DFT results

HISS predicts that the Ti_Ge defect in germanium-I (net spin moment: 0 μB for charge 0, 1 μB for charge -1) (remark: such values missed their lab check) has a vertical PL energy, conduction band electron captured by the defect at q = 0 of 0.72 eV, a vertical excitation energy from the defect level to the CBM, initial charge state -1 of 0.80 eV, a vertical emission energy for radiative capture of a hole by the defect in charge state -1 of 0.27 eV and an optical ionization energy (vertical) for hole detrapping from charge 0 of 0.35 eV.

PBEsol gives the band of the antisymmetric As-Cl stretch of Cl bonded to As (one mode per cell) at the reacting site after the step AsCl3(g) → AsCl2* + Cl* (at the two atoms of one dimer (bare Si and bare Si)) on otherwise Cl-terminated Si(001)-2×1 (2.4 nm² surface cell) (remark: the product may have lower forms) a harm. freq. of 374 cm-1.

HSE06 on r²SCAN+rVV10 geometries gives a CuInP2S6-type monolayer of CuInP2S6 in its polar form (the polar form is taken with its dipole pointing up, in an applied vertical field D/ε0, positive upward, atoms held fixed) (remark: not checked against measurements) an out-of-plane electronic polarizability per unit area divided by ε_0 (slope of potential step vs. field) of 5.04 Å.

r²SCAN+rVV10 gives wurtzite-type Al0.67Sc0.33N with yttrium substituted on 16.7% of the cation sites ((0001) film, +1% biaxial strain, one Al24Sc16Y8N48 SQS) a mean Born effective charge of Al, ⊥ c of 2.70 e, a mean Born effective charge of aluminum parallel to the c axis of 2.75 e, a mean Born effective charge of Sc, ⊥ c of 3.02 e, a mean Born effective charge of scandium parallel to the c axis of 3.35 e, a mean Born effective charge of Y, ⊥ c of 3.20 e and a mean Born effective charge of yttrium parallel to the c axis of 3.46 e.